{"formula": "non-crystalline Ga-Zn oxide of metal composition Ga:Zn = 1:5", "case": "Zn atom (bonded to 4 O at 1.93 to 1.97 Å), defect-free, quenched sample 2", "xc": "DFT (r2SCAN)", "remark": "such values missed their lab check; a learned potential made the glass", "⁶⁷Zn NQCC (C_Q) [MHz]": -6.6, "quadrupolar asymmetry": 0.31}
{"formula": "non-crystalline In-Zn oxide of metal composition In:Zn = 1:2", "case": "Zn atom (bonded to 4 O at 1.95 to 2.26 Å), defect-free, quenched sample 2", "xc": "HSE06 on r²SCAN geometries", "remark": "such values missed their lab check; a learned potential made the glass", "⁶⁷Zn NQCC (C_Q) [MHz]": 31.0}
{"formula": "amorphous In-Ga-Zn-O (In:Ga:Zn = 4:2:3)", "case": "Zn atom (bonded to 4 O; 3.52 Å from the defect) at an O vacancy holding two H (charge +2; as one H on metal and a hydroxyl; the missing O was bonded to 1 In, 1 Ga and 2 Zn; nearest metals Ga at 1.8 Å, Zn at 2.1 Å, In at 2.5 Å, Zn at 2.9 Å and Zn at 3.5 Å)", "xc": "DFT (r2SCAN)", "remark": "such values missed their lab check; a learned potential made the glass", "⁶⁷Zn NQCC (C_Q) [MHz]": 4.4, "quadrupolar asymmetry": 0.89}
{"formula": "a-InGaZnO4 at a low density of 4.75 g/cm³", "case": "Zn atom (bonded to 4 O; 3.29 Å from the defect) at an O vacancy holding two H (charge 0; as two H on metals; the missing O was bonded to 2 In, 1 Ga and 1 Zn; nearest metals Zn at 2.0 Å, Ga at 2.4 Å, In at 2.5 Å, In at 2.5 Å and Ga at 3.3 Å)", "xc": "DFT (r2SCAN)", "remark": "such values missed their lab check; a learned potential made the glass", "⁶⁷Zn NQCC (C_Q) [MHz]": 31.8, "quadrupolar asymmetry": 0.39}
{"formula": "amorphous In-Ga-Zn-O (In:Ga:Zn = 3:1:2)", "case": "Zn atom (bonded to 4 O at 1.94 to 1.99 Å), defect-free, quenched sample 1", "xc": "LAK on r²SCAN geometries", "remark": "such values missed their lab check; a learned potential made the glass", "⁶⁷Zn NQCC (C_Q) [MHz]": 10.4}
{"formula": "amorphous In-Ga-Zn-O (In:Ga:Zn = 2:3:1)", "case": "Zn atom (bonded to 4 O; 3.88 Å from the defect) at interstitial H (charge -1; as H on metal; nearest metals Ga at 1.5 Å, Ga at 1.9 Å, Ga at 3.1 Å, Ga at 3.6 Å and In at 3.8 Å)", "xc": "LAK on r²SCAN geometries", "remark": "such values missed their lab check; a learned potential made the glass; usually not the lowest form at this charge; includes a lasting rearrangement of the glass", "⁶⁷Zn NQCC (C_Q) [MHz]": 24.0}
{"formula": "amorphous In-Ga-Zn-O (In:Ga:Zn = 1:3:2)", "case": "Zn atom (bonded to 4 O; 3.58 Å from the defect) at an O vacancy (charge +2; the missing O was bonded to 2 In, 1 Ga and 1 Zn; nearest metals In at 2.1 Å, Ga at 2.2 Å, Zn at 2.5 Å, Zn at 3.6 Å and In at 3.6 Å)", "xc": "LAK on r²SCAN geometries", "remark": "such values missed their lab check; a learned potential made the glass", "⁶⁷Zn NQCC (C_Q) [MHz]": 23.6}
{"formula": "non-crystalline In-Zn oxide of metal composition In:Zn = 1:1", "case": "Zn atom (bonded to 4 O; 3.57 Å from the defect) at an O vacancy holding one H (charge +1; as H on metal; the missing O was bonded to 3 In and 1 Zn; nearest metals Zn at 2.0 Å, In at 2.2 Å, In at 2.2 Å, In at 2.7 Å and Zn at 3.3 Å)", "xc": "LAK on r²SCAN geometries", "remark": "such values missed their lab check; a learned potential made the glass", "⁶⁷Zn NQCC (C_Q) [MHz]": 29.4}
{"formula": "amorphous In-Ga-Zn-O (In:Ga:Zn = 1:1:4)", "case": "Zn atom (bonded to 4 O; 3.14 Å from the defect) at an O vacancy (charge +2; the missing O was bonded to 1 In, 1 Ga and 2 Zn; nearest metals Zn at 1.7 Å, Zn at 2.1 Å, Ga at 2.3 Å, In at 2.7 Å and Zn at 3.1 Å)", "xc": "HSE06 on r²SCAN geometries", "remark": "such values missed their lab check; a learned potential made the glass", "⁶⁷Zn NQCC (C_Q) [MHz]": -21.0}
{"formula": "amorphous In-Ga-Zn-O (In:Ga:Zn = 5:1:3)", "case": "Zn atom (bonded to 4 O; 3.40 Å from the defect) at an O vacancy (charge +2; the missing O was bonded to 1 Ga and 2 Zn; nearest metals Zn at 2.4 Å, Ga at 2.5 Å, Zn at 2.7 Å, Zn at 3.0 Å and Zn at 3.4 Å)", "xc": "HSE06 on r²SCAN geometries", "remark": "such values missed their lab check; a learned potential made the glass; includes a lasting rearrangement of the glass", "⁶⁷Zn NQCC (C_Q) [MHz]": -17.1}
{"formula": "amorphous In-Ga-Zn oxide (In:Ga:Zn = 2:1:2)", "case": "Zn atom (bonded to 4 O; 3.79 Å from the defect) at an O vacancy (charge +2; the missing O was bonded to 2 In and 2 Zn; nearest metals Zn at 1.8 Å, In at 2.3 Å, Zn at 2.9 Å, In at 2.9 Å and Zn at 3.2 Å)", "xc": "DFT (r2SCAN)", "remark": "such values missed their lab check; a learned potential made the glass", "⁶⁷Zn NQCC (C_Q) [MHz]": 19.2, "quadrupolar asymmetry": 0.82}
{"formula": "non-crystalline In-Zn oxide of metal composition In:Zn = 1:5", "case": "Zn atom (bonded to 4 O at 1.95 to 2.00 Å) (the lower in coupling of 2 such), defect-free, quenched sample 1", "xc": "LAK on r²SCAN geometries", "remark": "such values missed their lab check; a learned potential made the glass", "⁶⁷Zn NQCC (C_Q) [MHz]": 6.2}